DFT results

Task: estimate the GGA-PBEsol result for WMnNi2 (I4/mmm).
Answer: calculated band gap 0.00 eV

Task: estimate the HSE result for a (11-20) film of LiCeCu2P2 (about 8 Å thick, with La for the outermost Ce) (remark: doubtful).
Answer: calculated band gap 0.36 eV